DFT results

Task: estimate the r²SCAN result for CMoW (space group Pmn2_1).
Answer: density of states within about 0.2 eV of the Fermi level 0.517 states/eV per atom, shear modulus (Hill average) 169.5 GPa, Young's modulus (Hill average) 434.0 GPa, Drude plasma energy (mean over directions) 6.035 eV, resistivity times mean free path, ρλ (mean over directions) 8.195 10⁻¹⁶ Ω m² and Poisson's ratio (Hill average) 0.280